Simulation summary

PBEsol gives Ni$_{2}$CuZn in Fm$\bar{3}$m a volume of 11.1 Å³/atom.